Computed values

Formula  System  Theory  Result
diamond (C)  Hg_C, charge -1, spin 1/2, about C3v symmetry, nucleus: C with 3 C at 1.48 to 1.51 Å and 1 Hg at 1.92 Å, 3.12 Å from the atom with the most spin, mean of 3 alike  HSE  isotropic ¹³C hyperfine coupling constant 3.14 MHz; dipolar ¹³C hyperfine coupling constant T (A∥ = a_iso + 2T) 6.02 MHz; local spin population from Voronoi analysis 0.046 electrons; s-orbital spin population in the atom's PAW sphere 0.002 electrons; p-orbital spin population in the atom's PAW sphere 0.030 electrons
4H-SiC  nearest-neighbor Si_C–Mg_Si pair, 4H polytype, charge -1, spin 1/2, on the quasi-cubic site of C and the quasi-cubic site of Si, about C3v symmetry, nucleus: C with 4 Si at 1.88 to 1.89 Å, 4.26 Å from the atom with the most spin, mean of 3 alike  PBEsol on HSE06 geometries  isotropic ¹³C hyperfine coupling constant 4.43 MHz; dipolar ¹³C hyperfine coupling constant T (A∥ = a_iso + 2T) -0.18 MHz; local spin population from Voronoi analysis 0.002 electrons